First-principles data

WC gives CoNi in R-3m (remark: doubtful: it includes the strain energy of another functional's geometry) an E − E(P4/mmm) of 4.31 meV/atom. GFN1-xTB (tight binding) gives Ag7Cu in Pmmm, orthorhombic an E − E(P4/mmm) of 7.18 meV/atom.